First-principles data

[r2SCAN+rVV10] antipolar Pbca-Hf₀.₅Zr₀.₅O₂ with 6.25% of the host cations replaced by lutetium and 1.56% of the oxygen sites left vacant to compensate, in-plane cell vectors of the polar phase's (001) plane scaled by +2% biaxial strain, own orientation of lowest energy, one special quasi-random Hf₁₅Zr₁₅Lu₂O₆₃ cell: effective coordination number of Lu = 6.4, average bond length of Lu = 2.233 Å, effective coordination number of Hf = 6.8, average bond length of Hf = 2.145 Å, effective coordination number of Zr = 6.7, average bond length of Zr = 2.157 Å